Simulation summary

formula	case	functional	remark	¹⁷O Fermi contact term [MHz]	oxygen-17 principal hyperfine parameter A of smallest magnitude [MHz]	intermediate-magnitude principal component of the oxygen-17 hyperfine interaction [MHz]	¹⁷O HFC tensor principal value of greatest magnitude [MHz]
amorphous InGaZnO4 (cooled at 270 K/ps)	O atom (neighbours Ga at 1.87 Å (which has 4 O), Zn at 2.07 Å (4 O), In at 2.15 Å (5 O), In at 2.29 Å (5 O); 4.48 Å from the defect) at an O vacancy holding one H (charge 0; as H on metal; the missing O was bonded to 2 In and 1 Zn; nearest metals In at 1.8 Å, In at 2.0 Å, In at 2.6 Å, Ga at 3.2 Å and Ga at 3.3 Å)	HSE06 on r²SCAN geometries	not checked against measurements; a learned potential made the glass; this form is never the stable one in HSE06	-42.3	-32.1	-32.3	-62.4